Calculations on the (100) surface plane of tetragonal Pr$_2$O$_2$Te (praseodymium oxytelluride) (#139) (4.0 Å thick film) with r2SCAN yield an EA of 3.1 eV.
With HSE06, we obtain for monoclinic BLaS$_3$(100) surface (#11) (15.1 Å thick film) an EA of 3.6 eV.
With PBEsol, we obtain for monoclinic AlGa$_2$P$_2$Sb(010) surface (#8) (8.0 Å thick film) an EA of 4.2 eV.
With r2SCAN+rVV10, we obtain for a two-dimensional crystal of monoclinic AgCrP$_2$S$_6$ (silver chromium thiophosphate) (#13) (2L) (remark: not the ground state) an EA of 4.9 eV.
Calculations on a two-dimensional crystal of triclinic LiCN$_4$H$_2$O (#2) (2L) with HSE12 yield an EA of 0.7 eV.
Calculations on monoclinic ordered Mg$_{0.25}$Zn$_{0.75}$Se$_{0.25}$Te$_{0.75}$(010) surface (#8) (8.5 Å thick film) with PBEsol yield an EA of 3.5 eV.
Calculations on triclinic AgO$_6$V$_2$(100) surface (#2) (10.4 Å thick film) with r2SCAN (remark: doubtful) yield an EA of 6.6 eV.
Calculations on monoclinic B$_2$Ba$_2$CoO$_6$(100) surface (#12) (4.2 Å thick film) with HSE06 (remark: not the ground state) yield an EA of 0.8 eV.
With HSE06, we obtain for tetragonal Br$_2$Li$_4$O(100) surface (#139) (9.7 Å thick film) an EA of 1.5 eV.
Calculations on monoclinic Pb$_3$S$_2$Se(010) surface (#11) (8.4 Å thick film) with WC yield an EA of 3.3 eV.
With vdW-DF-C09, we obtain for triclinic CuO$_8$P$_2$Zn$_2$(001) surface (#2) (6.1 Å thick film) an EA of 6.6 eV.
Calculations on monoclinic AgAs$_2$(001) surface (#14) (15.4 Å thick film) with vdW-DF-cx yield an EA of 4.8 eV.
Calculations on orthorhombic Ba$_2$CdP$_2$(100) surface (#36) (8.9 Å thick film) with PBEsol yield an EA of 2.7 eV.
With PBEsol, we obtain for rhombohedral GdNaSe$_2$(11$\bar{2}$0) surface (#166) (6.2 Å thick film) an EA of 3.7 eV.
Calculations on the (100) surface of Ca2CrN3 (P-1) (4.7 Å film) with revTPSS yield an EA of 1.8 eV.
Calculations on monoclinic MgPb$_6$S$_7$(001) surface (#12) (9.1 Å thick film) with MS0 yield an EA of 3.2 eV.